Computed values

EtSH adsorbed on α-cristobalite SiO2(101) with 4.9 single silanols per nm² (0.61 intact molecules per nm²) was studied in RPBE-D3//r2SCAN+rVV10 (remark: the same calculation in r2SCAN+rVV10 missed its lab check), where its adsorption energy (negative if bound) equals -0.58 eV.
Within rev-vdW-DF2//r2SCAN+rVV10, In(acac)3 adsorbed on bare wurtzite ZnO(10-10) (0.54 intact molecules per nm²) (remark: not checked against measurements; partly dissociated, with a bond stretched by over 18%) is found to have an adsorption energy (negative if bound) of -3.39 eV.
Within rev-vdW-DF2//r2SCAN+rVV10, AlMe3 adsorbed on amorphous HfO2 with 6.7 OH per nm² (0.84 intact molecules per nm²) (remark: not checked against measurements; one small patch, and a learned potential made the glass; counts from the monomer, though the vapour can be largely dimers; a bond of the surface opens) is found to have an adsorption energy (negative if bound) of -1.45 eV.
CO on fluorinated rutile TiO2(110) (5.2 terminal F and 5.2 bridging F per nm²) (0.87 intact molecules per nm²) was studied in rev-vdW-DF2//r2SCAN+rVV10 (remark: not checked against measurements; depends on the slab's thickness; the surface is metastable, as it has a lower form), where its adsorption energy (negative if bound) equals -0.11 eV.